DFT results

At the PBEsol+DMFT level, WNb6TaC4 (P3m1) (biaxially strained by -1% in the (0001) plane) shows a largest lasting moment of a d shell in the paramagnet of 0.067 μB, a largest instantaneous moment of a d shell of 1.685 μB and a mass enhancement of the quasiparticles of 1.058.